Computed values

Formula  Symmetry  System  Theory  Energy of formation [eV]
ordered Sn0.25Ge0.75O2  Cmmm, orthorhombic  neutral point defect Va_Ge (site 1 of 2), 24-atom cell, from the pure elements  MACE-MPA-0 (machine-learned potential)  10.7
B20 PtAl  -  neutral point defect Al_Pt, 32-atom cell, Al-rich  r²SCAN  -0.2
PtPdTe2Se2  Pm  neutral Pt-on-Se antisite (next to 1 Pd and 2 Pt), 24-atom cell, from the pure elements  PBE  0.5
InAl5As6  P-3m1, trigonal  neutral point defect F_i, 36-atom cell, from the pure elements  PBE  -2.8